First-principles data

crystal	symmetry	theory	rms displacement along one axis at 0 K (Hf) [Å]	rms displacement along one axis at 0 K (Zr) [Å]	rms displacement along one axis at 0 K (O) [Å]
tetragonal HfZrO₄	I4₁md	DFT-r2SCAN	0.028	0.033	0.055